Computed values

4H-SiC, C vacancy adjacent to a Si-on-C antisite, 4H polytype, charge +1, spin 1/2, on the quasi-cubic site of C and the quasi-cubic site of C, about C1 symmetry, nucleus: C with 4 Si at 1.86 to 1.91 Å, 4.96 Å from the atom with the most spin by HSE06 hybrid DFT → A(¹³C) principal value (smallest in magnitude) 23.2 MHz, ¹³C hyperfine tensor eigenvalue with the second-largest absolute value 23.4 MHz, largest-magnitude principal component of the carbon-13 HFC tensor 36.3 MHz, core-polarization correction to the ¹³C Fermi-contact hyperfine coupling -4.30 MHz
amorphous 2:1:3 indium-gallium-zinc oxide, Zn atom (neighbours O at 1.90, 1.95 and 1.96 Å; nearest metal Ga at 2.88 Å; 1.91 Å from the defect) at an O vacancy (charge +1; the missing O was bonded to 1 Ga and 3 Zn; nearest metals Ga at 1.8 Å, Zn at 1.9 Å, Zn at 2.4 Å, Zn at 2.4 Å and Zn at 3.3 Å) by r2SCAN meta-GGA (remark: not checked against measurements; a learned potential made the glass; it may ionize in a larger cell; the isotropic part lacks core polarization; this form is never the stable one in HSE06) → a_iso(⁶⁷Zn) 129 MHz, ⁶⁷Zn hyperfine tensor eigenvalue closest to zero 120 MHz, zinc-67 principal hyperfine parameter A of intermediate magnitude 121 MHz, largest-magnitude principal component of the zinc-67 hyperfine interaction 145 MHz
gas-phase dissociation EtSH⁺ → CH2SH + CH3⁺, parent molecule: ethanethiol by ωB97M-V//ωB97X-D3(BJ) (remark: not checked against measurements) → ΔE of dissociation at 0 K 4.11 eV
wurtzite ZnO with 4.17% Li and 4.17% Ga on the cation sublattice, zero pressure, one Zn44Li2Ga2O48 SQS by r2SCAN+rVV10 → ECN of O 4.0, d_mean(O), bond length 1.960 Å